First-principles data

SrAgGaAl2 (space group No. 44) by r²SCAN -> Al 3p orbital occupancy per atom 2.5, Al 3p-band center vs. E_F (occupied states) -2.73 eV
K3B3O4(OH)4·2H2O (space group No. 36) by r²SCAN -> O 2p orbital occupancy per atom 5.0, centre of gravity of the occupied O 2p states with respect to the top of the valence band -2.90 eV
BaMnH2Cl8 (space group C2/m) by r2SCAN+U+rVV10 -> Ba 5p orbital occupancy per atom 6.0, centre of gravity of the occupied Ba 5p states with respect to the top of the valence band -11.57 eV, Mn 3d orbital occupancy per atom 5.0, centre of gravity of the occupied Mn 3d states with respect to the top of the valence band -4.05 eV, H 1s orbital occupancy per atom 0.5, centre of gravity of the occupied H 1s states with respect to the top of the valence band -5.70 eV
Mg2Pd5Au (space group No. 139) by r²SCAN -> Pd 4d orbital occupancy per atom 9.5, Pd 4d-band center vs. E_F (occupied states) -2.44 eV, Au 5d orbital occupancy per atom 9.8, Au 5d-band center vs. E_F (occupied states) -4.49 eV
C9H6S2 (space group No. 2) by r2SCAN+rVV10 -> C 2p orbital occupancy per atom 3.1, H 1s orbital occupancy per atom 0.7, centre of gravity of the occupied H 1s states with respect to the top of the valence band -6.22 eV, S 3p orbital occupancy per atom 4.1, centre of gravity of the occupied S 3p states with respect to the top of the valence band -2.62 eV
Ti6CuGa2 (space group No. 189) by r²SCAN -> Ga 4p orbital occupancy per atom 2.7, Ga 4p-band center vs. E_F (occupied states) -2.31 eV
ScAu8Ga2 (space group No. 2) by r²SCAN -> Ga 4p orbital occupancy per atom 2.4, Ga 4p-band center vs. E_F (occupied states) -4.53 eV
SrNb5Se8 (space group C2/m) by r²SCAN -> Nb 4d orbital occupancy per atom 4.2, Nb 4d-band center vs. E_F (occupied states) -2.84 eV, Se 4p orbital occupancy per atom 4.5, Se 4p-band center vs. E_F (occupied states) -4.11 eV
Ca4AlGe3 (space group No. 25) by r²SCAN -> Al 3p orbital occupancy per atom 2.8, Al 3p-band center vs. E_F (occupied states) -1.91 eV, Ge 4s orbital occupancy per atom 1.6, Ge 4s-band center vs. E_F (occupied states) -8.52 eV, Ge 4p orbital occupancy per atom 3.7, Ge 4p-band center vs. E_F (occupied states) -2.42 eV
C12H10Br2CdN4S4 (space group No. 18) by r2SCAN+rVV10 -> Cd 4d orbital occupancy per atom 10, centre of gravity of the occupied Cd 4d states with respect to the top of the valence band -7.24 eV, C 2p orbital occupancy per atom 2.6, centre of gravity of the occupied C 2p states with respect to the top of the valence band -5.24 eV, N 2p orbital occupancy per atom 3.5, centre of gravity of the occupied N 2p states with respect to the top of the valence band -4.61 eV
Li2BaCd2Ge2 (space group No. 166) by r²SCAN -> Ge 4p orbital occupancy per atom 4.1, Ge 4p-band center vs. E_F (occupied states) -1.81 eV
Rb6InP3S14 (space group No. 15) by r2SCAN+rVV10 -> Rb 4p orbital occupancy per atom 6.0, centre of gravity of the occupied Rb 4p states with respect to the top of the valence band -10.26 eV, In 5s orbital occupancy per atom 1.0, centre of gravity of the occupied In 5s states with respect to the top of the valence band -5.97 eV, In 5p orbital occupancy per atom 1.5, P 3p orbital occupancy per atom 2.8
La2Ag4InSn3 (space group P-4m2) by r²SCAN -> Sn 5p orbital occupancy per atom 3.1, Sn 5p-band center vs. E_F (occupied states) -2.57 eV
La2AlN3 (space group C2/c) by r²SCAN -> N 2p orbital occupancy per atom 4.2, centre of gravity of the occupied N 2p states with respect to the top of the valence band -1.54 eV
Cs4NdAc3S8 (space group No. 166) by r2SCAN+rVV10 -> S 3p orbital occupancy per atom 4.9, centre of gravity of the occupied S 3p states with respect to the top of the valence band -0.85 eV
CoCr2Se3S (space group No. 8) by r²SCAN -> S 3p orbital occupancy per atom 4.7, centre of gravity of the occupied S 3p states with respect to the top of the valence band -3.69 eV
TaW3 (space group No. 63) by r²SCAN -> Ta 5d orbital occupancy per atom 4.0, Ta 5d-band center vs. E_F (occupied states) -2.50 eV, W 5d orbital occupancy per atom 4.9, W 5d-band center vs. E_F (occupied states) -2.63 eV
BiSnF5 (space group No. 15) by r²SCAN -> Sn 5p orbital occupancy per atom 0.8, centre of gravity of the occupied Sn 5p states with respect to the top of the valence band -3.31 eV, F 2p orbital occupancy per atom 5.6, centre of gravity of the occupied F 2p states with respect to the top of the valence band -3.89 eV
C3H12N12O3 (space group P-1) by r2SCAN+rVV10 -> C 2p orbital occupancy per atom 2.2, centre of gravity of the occupied C 2p states with respect to the top of the valence band -5.60 eV, H 1s orbital occupancy per atom 0.5, centre of gravity of the occupied H 1s states with respect to the top of the valence band -6.28 eV, O 2p orbital occupancy per atom 4.3, centre of gravity of the occupied O 2p states with respect to the top of the valence band -3.45 eV
K2Sr(SeO4)2 (space group R-3m) by r²SCAN -> K 3p orbital occupancy per atom 6.0, centre of gravity of the occupied K 3p states with respect to the top of the valence band -10.68 eV, Se 4p orbital occupancy per atom 1.4, centre of gravity of the occupied Se 4p states with respect to the top of the valence band -4.86 eV, O 2p orbital occupancy per atom 5.0, centre of gravity of the occupied O 2p states with respect to the top of the valence band -1.79 eV
C11H11F3N2O4S (space group No. 2) by r2SCAN+rVV10 -> N 2p orbital occupancy per atom 3.3, centre of gravity of the occupied N 2p states with respect to the top of the valence band -7.20 eV, S 3p orbital occupancy per atom 1.4, centre of gravity of the occupied S 3p states with respect to the top of the valence band -7.30 eV, F 2p orbital occupancy per atom 5.1, centre of gravity of the occupied F 2p states with respect to the top of the valence band -7.03 eV
CaZrGeO5 (space group P-1) by r²SCAN -> O 2p orbital occupancy per atom 5.1, centre of gravity of the occupied O 2p states with respect to the top of the valence band -1.92 eV
La6Au5Ge (space group Immm) by r²SCAN -> Ge 4s orbital occupancy per atom 1.4, Ge 4s-band center vs. E_F (occupied states) -8.19 eV, Ge 4p orbital occupancy per atom 3.0, Ge 4p-band center vs. E_F (occupied states) -1.76 eV
K3YBi2Se6 (space group No. 12) by r2SCAN+rVV10 -> Se 4p orbital occupancy per atom 4.9, centre of gravity of the occupied Se 4p states with respect to the top of the valence band -1.54 eV